Task: estimate the LDA result for AgScS₂ (P3m1).
Answer: min. optical phonon freq. at Γ (imag. as negative) 68.72 cm^-1, relative permittivity ε_r (electronic contribution, averaged over directions) 9.387 and mean long-wavelength refractive index 3.064

Q: What does r2SCAN give for NaCaBi (F4̄3m)?
A: The ρ_calc is 4.315 g/cm^3, the average nearest-neighbour interatomic distance is 3.240 Å, the a is 7.482 Å and the average distance from the Bi site to its 8 nearest neighbors is 3.240 Å.

Task: estimate the r2SCAN result for Rb₂MgCl₄ (I4/mmm).
Answer: ρ_calc 2.767 g/cm^3, average nearest-neighbour interatomic distance 2.725 Å, a 4.994 Å, c 16.22 Å and mean nearest-neighbour distance of Cl 2.504 Å

Task: estimate the r2SCAN result for AuBS₂ (I4̄2d) (remark: without LO-TO splitting).
Answer: maximum zone-center phonon frequency (no LO-TO splitting) 620 cm^-1